{"compound": "CuCo3(PO4)4(010) slab", "space_group": "Pm", "system": "2 O termination above Co2P2O4, 2 O and 2 O, from the bulk band edges", "method": "HSE06", "ionization potential [eV]": 9.50}